Calculated properties

- amorphous InGaZnO4 with 6.9 OH per nm², surface In atom (bonded to 5 O, and to O of the adsorbate; 1.2 Å below the adsorbate-free surface's top heavy atom) beside the adsorbed product of the step O-Sn(OMe)3* + H2O → O-Sn(OH)(OMe)2* + MeOH (earlier: Sn(OMe)4 monomer binds at O-H and loses OMe as MeOH), coverage 0.86 per nm²: r2SCAN+rVV10 (remark: one small patch, and a learned potential made the glass; the surface is metastable, as it has a lower form; the product may have lower forms) length of the shortest indium–oxygen bond 2.05 Å, maximum In–O bond length 2.24 Å, surface–adsorbate In–O bond length 2.24 Å
- hydroxylated (111) surface of bixbyite-type In2O3 with a bridging OH coverage of 3.4 nm⁻², surface In atom (bonded to 5 O; 1.5 Å below the adsorbate-free surface's top heavy atom) beside the adsorbed product of the step O-ZnEt* + H2O → O-Zn(OH)* + C2H6 (earlier: ZnEt2 binds at O-H and loses Et as C2H6), 0.56 nm⁻² coverage: r2SCAN+rVV10 (remark: the product may have lower forms) length of the shortest indium–oxygen bond 2.09 Å, maximum In–O bond length 2.28 Å